r2SCAN+U+rVV10 gives potassium cadmium cobalt chloride (KCdCoCl<sub>5</sub>) (No. 15) a hole mass (at 2° from a) of 1.8 m_e, a hole mass (at 2° from the normal to the ab plane) of 6.7 m_e and a hole mass (along b) of 41 m_e.

DFT-r2SCAN gives sodium cobalt hydride (Na<sub>2</sub>CoH<sub>5</sub>) (No. 123) a hole mass (along c) of 4.7 m_e.